Task: estimate the HSE06 result for Ta on Sn's site next to a vacancy of Sn in rutile SnO2 (P42/mnm) (charge -2, spin 1/2, about C1 symmetry, nucleus: Sn with 6 O at 1.93 to 2.12 Å, 2.1 Å from the atom with the most spin) (remark: the isotropic part lacks core polarization).
Answer: isotropic ¹¹⁹Sn hyperfine coupling a 153 MHz and axial ¹¹⁹Sn hyperfine coupling b (A∥ = a + 2b) 6.16 MHz